Simulation summary

r2SCAN predicts that rhombohedral Sb3GaAlN5 (No. 160) (remark: without LO-TO splitting) has a highest zone-center phonon frequency of 704 cm⁻¹.
SOGGA predicts that tetragonal VPbO2H (No. 123) (remark: not the ground state; doubtful; without LO-TO splitting) has a highest zone-center phonon frequency of 1054 cm⁻¹.